pristine Co(0001), surface Co atom (bonded to 9 Co, and to C of the adsorbate; 0.1 Å above the adsorbate-free surface's top heavy atom; one of 2 alike) beside reacted CoCp2 (split into C10H8Co (on Co) and 2 × H (on Co)), 1.19 nm⁻² coverage by PBEsol ΔSCF on r²SCAN+rVV10 geometries (remark: its lab check passed, but had no case like this; other products may be lower; about the mean of a spin-split line) → core-level Co 2p3/2 binding-energy shift (relative to the substrate's own line) -0.01 eV
clean CoSi2(111) surface with Si–Co–Si trilayer termination, surface Co atom (bonded to 7 Si, and to 2 C of the adsorbate; 0.4 Å below the adsorbate-free surface's top heavy atom) beside intact adsorbed CpH, 0.91 nm⁻² coverage by PBEsol ΔSCF on r²SCAN+rVV10 geometries (remark: its lab check passed, but had no case like this) → core-level Co 2p3/2 binding-energy shift (relative to the substrate's own line) -0.08 eV